First-principles data

1. (100) ordered BeGe$_{0.5}$Si$_{0.5}$P$_2$ surface [I$\bar{4}$]: learned potential, on a structure that it relaxed and DFT didn't machine-learning force field (MLFF) adsorption energy ΔE$_{ads}$ of O at a geometry relaxed only with the MLFF -1.81 eV, machine-learning force field (MLFF) adsorption energy ΔE$_{ads}$ of S at a geometry relaxed only with the MLFF -2.08 eV, MLIP adsorption energy of OH at the MLIP-relaxed geometry, without DFT relaxation -1.84 eV, MLIP adsorption energy of SH at the MLIP-relaxed geometry, without DFT relaxation -1.61 eV
2. FeCo2B [Pnma], (110) surface, slab: large: learned potential, on a structure that it relaxed and DFT didn't machine-learning force field (MLFF) adsorption energy ΔE$_{ads}$ of O at a geometry relaxed only with the MLFF -1.025 eV